Task: estimate the r2SCAN meta-GGA result for trigonal ZrHf3C2Sb2 in P3m1.
Answer: spectral extent of optical hyperbolicity 0.00 eV and average interband contribution to Im(ε) in the 800–2500 nm range 28

Q: What does r2SCAN meta-GGA give for tetragonal Ir3Sc2Y in P4/mmm?
A: The spectral extent of optical hyperbolicity is 0.00 eV and the average interband contribution to Im(ε) in the 800–2500 nm range is 49.